Computed values

Calculations on AlLa2Ru2 [Cmce, no. 64] with DFT (r2SCAN) yield a mass density of 7.60 g/cc, an energy relative to competing phases of 30 meV per atom, an E_coh per atom of 5.26 eV/atom and a DOS at EF of 0.58 per eV per atom.